We ran r2SCAN on orthorhombic KBaBiUO$_7$(110) surface (space group Ama2) (remark: perhaps lowered by a distortion) and found that its surface formation energy is 0.71 J/m^2.
When monoclinic Pb$_4$HfMo$_3$O$_{15}$ (space group P2$_1$) is calculated with r²SCAN+U, the compression modulus is 40 GPa.